First-principles data

In4Ga4Se7Te [P3m1] by TM (remark: doubtful: it includes the strain energy of another functional's geometry) → E_form -0.47 eV per atom
NbRuCu4 [F-43m] by PBEsol → E_form -0.02 eV per atom
RbLiPbF6 [P312] by MS2 (remark: doubtful: it includes the strain energy of another functional's geometry) → E_form -2.35 eV per atom
silver hydrogen fluoride (AgHF2) [P63/mmc] by RPA@r2SCAN → E_form -1.31 eV per atom
BaAgCuBi2 [P4/nmm] by HSE06 → E_form -0.49 eV per atom
CaPt4In2Sn [R-3m] by HSE06 → E_form -0.66 eV per atom
In4Se3S [P3m1] by r2SCAN+D3(BJ) → E_form -0.68 eV per atom
MoPd2Cu [I4/mmm] by r2SCAN-L (remark: doubtful: it includes the strain energy of another functional's geometry) → E_form 0.08 eV per atom
Pt4Cu3 [R3] by r2SCAN → E_form -0.14 eV per atom
Ti3IrPt2Si3 [P3m1] by r2SCAN+rVV10 (remark: doubtful: it includes the strain energy of another functional's geometry) → E_form -0.63 eV per atom
Y2TiCu6 [P6/mmm] by MACE-MPA-0 (machine-learned potential) → E_form -0.13 eV per atom
MgCd5Se6 [P-62m] by r2SCAN → E_form -0.78 eV per atom